At the HSE06 on r2SCAN geometries level, an O atom (bonded to 1 In and 2 Ga; 3.39 Å from the defect) at interstitial H (charge +1; as a hydroxyl; nearest metals In at 2.4 Å, Ga at 2.5 Å, Ga at 2.6 Å, Ga at 2.8 Å and Ga at 3.0 Å) in amorphous InGaZnO_x (In/Ga/Zn molar ratio 1/4/1) (remark: such values missed their lab check; a learned potential made the glass) shows a ¹⁷O quadrupolar coupling constant C_Q of 6.54 MHz.